Calculated properties

Within one-shot HSE06 on r2SCAN+rVV10 orbitals and geometries, a free-standing (100) film of 6 cation layers cut from polar orthorhombic (Pca21) Hf0.5Zr0.5O2 (polar axis c, Hf and Zr in alternate planes, with 2 × (O added as a peroxide) on each face per 26 Å² cell) (remark: this method missed its lab check; the k-mesh can miss a band edge) is found to have a bulk-based ionization potential (IP) of the positive polar face of 9.72 eV and an ionisation potential from the bulk valence band maximum at the negatively polarised face of 9.87 eV. Within LDA, Hf₀.₅Zr₀.₅O₂ (polar orthorhombic, No. 29) doped with Y and Ta on 6.25% and 6.25% of the cation sites respectively ((001) thin film under -2% epitaxial strain, equal biaxial, one Hf₁₄Zr₁₄Y₂Ta₂O₆₄ SQS supercell, single-domain, Cartesian 1 along the longest lattice vector of the polar cell, 3 along +P with fluorite as the zero of polarization) (remark: not checked against measurements) is found to have an elastic constant C11 of 466 GPa, an elastic constant C22 of 409 GPa, an elastic constant C33 of 418 GPa, an elastic constant C23 of 157 GPa, an elastic constant C13 of 158 GPa and an elastic constant C12 of 213 GPa. dissociative electron attachment to gas-phase CHCl₂I yielding CHClI⁻ + Cl was studied in ωB97M-V//ωB97X-D3(BJ) (remark: not checked against measurements), where its reaction threshold energy from thermochemistry at 0 K equals 1.50 eV. Within r²SCAN, the substitutional Ru-Ru pair on Cu sites in copper (space group Fm-3m, no. 225) (separated by 2.42 Å, their lattice sites by 2.53 Å, 4 host atoms adjacent to both, 108-site supercell) is found to have a relaxation volume change ΔV_rel on pairing of 0.0 Å³, a greatest distance moved by a host atom of 0.09 Å, a q_Bader(Ru) of -0.19 e, a nearest Ru–Cu separation of 2.57 Å and a distance of the ruthenium atom from its nominal lattice position of 0.05 Å. an isolated pair of neutral P and Ge atoms (lowest electronic state found, head-on collision, by centre-of-mass energy) was studied in scalar-relativistic MP2 (remark: not checked against measurements), where its minimum interatomic separation R_min in a collision at 1 eV equals 1.616 Å, its minimum interatomic separation R_min in a collision at 3 eV equals 1.550 Å, its minimum interatomic separation R_min in a collision at 10 eV equals 1.407 Å, its minimum interatomic separation R_min in a collision at 30 eV equals 1.203 Å, its minimum interatomic separation R_min in a collision at 100 eV equals 0.927 Å and its minimum interatomic separation R_min in a collision at 300 eV equals 0.702 Å. A vacancy on N's site in wurtzite GaN (space group P63mc) (charge +1, no free-carrier scattering, 1e20 defects/cm³, 300 K, relaxation-time approximation) was studied in r2SCAN + T-matrix and Boltzmann transport (remark: this method missed its lab check on dopants that give free carriers; the defect's scattering is probably a little low; a lower structure may have been missed; this charge state may not be the stable one), where its frequency below which phonons contribute 50% of κ_L equals 1.8 THz and its Λ_ph at 50% cumulative κ_ph equals 920 nm. Within transition-state theory with Eckart tunneling on PBE0-D3(BJ)//ωB97X-D3(BJ), the vapor-phase oxidative addition of SiH₂Cl₂ at the metal center of Ru(dmbd)(CO)₂ leading to Ru(SiH₂Cl)(dmbd)Cl(CO)₂ (dmbd: 2,3-dimethylbutadiene) (remark: the same calculation in ωB97M-V missed its lab check on rates; part of the path wasn't followed, so the barrier may be higher; overstated, as the saddle lies below the reactants; may be far slower at low pressure) is found to have a base-10 logarithm of the limiting high-pressure rate constant k_∞ in cm³ molecule⁻¹ s⁻¹ at 100 °C of -15.6, a base-10 logarithm of the limiting high-pressure rate constant k_∞ in cm³ molecule⁻¹ s⁻¹ at 200 °C of -15.8, a base-10 logarithm of the limiting high-pressure rate constant k_∞ in cm³ molecule⁻¹ s⁻¹ at 300 °C of -15.8 and a base-10 logarithm of the limiting high-pressure rate constant k_∞ in cm³ molecule⁻¹ s⁻¹ at 400 °C of -15.8. the aqueous cleavage of the Si-N bond of Si(OSi(OH)3)(OH)2-NHSiH3 (a cluster model of nitride with silica on it) by HF2⁻ (3 further explicit waters, etchant at 1 mol/L, an alternative to the lowest path found, associative path) was studied in r2SCAN-D4/SMD//B3LYP-D4 (remark: this method missed its lab check; ωB97M-V's Si-N barriers are far below those from measured etch rates), where its Gibbs free energy of activation ΔG‡ at 25 °C for the greatest climb from the reactants or any previously reached minimum equals 38.6 kJ mol⁻¹. The etch step (*Si)GeHF2 + H2O(g) → *SiH + GeHF2(OH)(g) (H2O breaking the last Ge-Si back bond) on (111) surface of silicon with one H atop every top-layer Si atom (surface area of 1.15 nm² per cell) was studied in transition-state theory on rev-vdW-DF2//r2SCAN+rVV10 (remark: r2SCAN+rVV10 missed its lab check on barriers), where its base-10 logarithm of the forward rate per unoccupied site in s⁻¹, from the gas at 1 Torr, 25 °C equals -23.8, its base-10 logarithm of the forward rate per unoccupied site in s⁻¹, from the gas at 1 Torr, 250 °C equals -12.6, its base-10 logarithm of the forward rate per unoccupied site in s⁻¹, from the gas at 1 Torr, 600 °C equals -6.4, its log10 of the surface reaction rate constant in s⁻¹ at 25 °C, from the adsorbed state equals -16.5 and its log10 of the surface reaction rate constant in s⁻¹ at 250 °C, from the adsorbed state equals -4.1. Within HSE06 on r2SCAN geometries, an O atom (bonded to 2 Ga and 1 Zn; 2.61 Å from the defect) at interstitial H (charge -1; as a hydroxyl; nearest metals Zn at 2.6 Å, In at 2.6 Å, In at 2.7 Å, Ga at 3.0 Å and Ga at 3.1 Å) in amorphous oxide with a metal composition of In:Ga:Zn = 1:3:2 (remark: such values missed their lab check; a learned potential made the glass; metals trap two of the electrons, and in HSE06 such forms are almost never as stable as charge +1) is found to have a C_Q(¹⁷O) of 5.47 MHz. Within r²SCAN, a Ga atom (bonded to 4 O; 3.73 Å from the defect) at an O vacancy holding two H (charge +2; as one H on metal and a hydroxyl; the missing O was bonded to 2 In and 2 Ga; nearest metals Ga at 1.8 Å, In at 2.0 Å, Ga at 2.4 Å, In at 2.6 Å and In at 3.7 Å) in non-crystalline InGaZnO₄ formed by cooling at 270 kelvin per picosecond (remark: such values missed their lab check; a learned potential made the glass) is found to have a ⁷¹Ga quadrupolar coupling constant C_Q of 17.6 MHz and a η (EFG) of 0.19. An ordered monolayer of the aminosilane C16H21NSi (O-H* + R-SiMe2(NMe2) → O-SiMe2R* + HNMe2, R = biphenyl-4-yl) on hydroxyl-terminated α-Al₂O₃(0001) (bridging OH, 15.3 nm⁻²) was studied in r2SCAN+rVV10 on rev-vdW-DF2 geometries (remark: not checked against measurements; a small difference, which magnifies errors), where its ΔE_rxn per additional molecule for a coverage change from 2.04 to 2.56 nm⁻² (exothermic if negative) equals 0.1 eV. Within r²SCAN, an O atom (bonded to 2 In and 1 Ga; 2.53 Å from the defect) at an O vacancy (charge 0; the missing O was bonded to 2 In and 1 Ga; nearest metals Ga at 1.5 Å, In at 1.7 Å, In at 2.7 Å, Ga at 3.1 Å and Ga at 3.2 Å) in non-crystalline In-Ga oxide of metal composition In:Ga = 1:1 (remark: such values missed their lab check; a learned potential made the glass) is found to have a C_Q(¹⁷O) of 5.84 MHz and a η (EFG) of 0.11. Within r2SCAN on r2SCAN+rVV10 geometries, an N atom (in C6H18HfN3; bonded to 2 C and Hf) of the adsorbed product of the step O-H* + HfCp(NMe2)3 → O-Hf(NMe2)3* + CpH on hydroxylated monoclinic HfO2(-111), with 2.3 terminal OH and 2.3 bridging OH per nm² (coverage 0.76 per nm²) (remark: the product may have lower forms) is found to have a ground-state q_Bader(N) of -1.30 e, a N Bader charge (core-hole state, incl. hole charge) of -1.20 e and an adsorbate's uptake of Bader electrons in response to core ionisation (overstates the charge transfer) of 0.20. Within r2SCAN+rVV10, the 180° domain wall on (31-40) in wurtzite ZnS (an IDB* with a kink every 3½ cells, whose step moves those kinks, at +2% biaxial strain across the polar axis) (remark: not checked against measurements; small changes of the gap are unreliable) is found to have a theoretical bandgap energy (of a single domain, on the supercell's k-mesh) of 2.67 eV, a theoretical bandgap energy (with the walls, on the supercell's k-mesh) of 2.65 eV, an E_VBM − E_VBM(single domain) of 0.03 eV and an E_c − E_c(single domain) of 0.02 eV. the reaction SiH3SiH2SiH2* → SiH3SiH2* + SiH2* on Si-terminated TaSi2(10-12) was studied in optB88-vdW//rev-vdW-DF2 (remark: not checked against measurements), where its ΔE_rxn (species adsorbed separately) equals -0.32 eV. the dissociation of adsorbed RuO₄ into adsorbed RuO₃ and O on the Ru-covered, Al-terminated RuAl(100) surface (22.3 Ru nm⁻²) (in-plane cell area 1.07 nm²) was studied in r2SCAN+rVV10//rev-vdW-DF2 (remark: the same calculation in rev-vdW-DF2 missed its lab check on clean surfaces' barriers; the surface itself rearranges; the layer rearranges into a lower form than its reference; the layer is metastable), where its transition-state level on the energy profile, with the gas-phase reactant as zero equals -7.47 eV and its E_TS(covered) − E_TS(clean), both relative to the gas phase equals 0.04 eV. HfCl4 adsorbed on bare rutile SnO2(110) (coverage 0.78 per nm², intact) was studied in RPA+rSE@PBEsol//r2SCAN+rVV10 (remark: not checked against measurements; partly dissociated, with a bond stretched by over 18%; depends on the slab's thickness; at best metastable, as a reacted form is lower in r2SCAN+rVV10), where its binding energy to the surface (negative if bound) equals -3.02 eV. A C atom (in CO; bonded to O, and to O and Ir of the surface) of reacted dicobalt hexacarbonyl tert-butylacetylene (split into C10H10Co2O4 (on Ir), CO (on Ir and O) and CO2 (with O from the slab, with no bond to the surface)) on Ir(111), with a quarter layer of O in fcc hollows (2×2) (coverage 0.98 per nm²) was studied in r2SCAN+rVV10 (remark: other products may be lower), where its C–O bond length equals 1.21 Å, its length of the C-O bond to the substrate equals 1.30 Å, its length of the C-Ir bond to the substrate equals 2.09 Å and its vertical distance above the highest heavy atom of the adsorbate-free surface equals 0.8 Å. Within a collision-limit estimate on PBE0-D3(BJ), the gas-phase reaction SiF3(NHiPr) → SiF3 + NHiPr (remark: not checked against measurements) is found to have a common logarithm of an upper bound on the high-pressure-limit rate constant in s⁻¹ at 200 °C of -30.6, a common logarithm of an upper bound on the high-pressure-limit rate constant in s⁻¹ at 300 °C of -21.8 and a common logarithm of an upper bound on the high-pressure-limit rate constant in s⁻¹ at 400 °C of -15.7. Within r2SCAN+rVV10//rev-vdW-DF2, the reaction CCCC* → 2 C2* on Al/Sc-terminated Al3Sc(111) (remark: not checked against measurements; the surface itself rearranges) is found to have a ΔE_rxn (species adsorbed separately) of -0.82 eV. A Siᵢ center in zinc-blende aluminum antimonide was studied in r2SCAN+rVV10 with HSE06 band edges (remark: a lower state may be missing), where its no-phonon line energy for electron trapping by the defect in charge state +2 equals 0.98 eV, its reorganization energy for electron capture by the q = +2 defect equals 0.19 eV, its ⟨ħω⟩ (e⁻ capture, initial q = +2) equals 23 meV, its lower-bound estimate of the Huang–Rhys parameter S for electron trapping in charge state +2 equals 8.3, its classical barrier height E_b for radiationless electron capture at defect charge +2 equals 0.80 eV and its emission FWHM at room temperature for electron capture in charge state +2 equals 0.24 eV. Within rev-vdW-DF2, CH₂CHCH adsorbed on the Rh(111) surface precovered with 9.9 × 10^14 O atoms/cm² (in-plane cell area 1.01 nm²) (remark: the layer rearranges into a higher form than its reference, and a lower one may exist; the search may have missed a lower arrangement of the layer) is found to have a net QTAIM charge on the adsorbate of 0.06 e, an adsorption-induced work function shift Δφ of -0.80 eV and a highest unscaled harmonic adsorbate frequency ω_max of 3135 1/cm. Within r2SCAN with HSE06 band edges, Mn on Si's site in beta-Si3N4 (space group P63/m) (in the growth that favours it most, with chemical potentials relative to the elements of -0.65 eV for Mn and -1.6 eV for Si) (remark: not checked against measurements) is found to have a formation energy in the +1 charge state with the Fermi level at the valence band maximum of 1.67 eV, a formation energy in the 0 charge state with the Fermi level at the valence band maximum of 2.82 eV, a formation energy in the -1 charge state with the Fermi level at the valence band maximum of 4.87 eV, a formation energy in the -2 charge state with the Fermi level at the valence band maximum of 8.15 eV and a defect formation enthalpy with the Fermi energy at midgap of 1.99 eV.